Simulation summary

Within r²SCAN, the Y3Cu2Al(110) surface (P4/mmm) (film 9.7 angstroms in thickness) is found to have a surface energy σ of 1.17 J m⁻².

A neutral As-on-P antisite defect in In6PAs5 (R3) (pure-element reservoirs, 48-atom supercell) was studied in r2SCAN+D4 (remark: doubtful: it includes the strain energy of another functional's geometry), where its E_f equals -0.05 eV.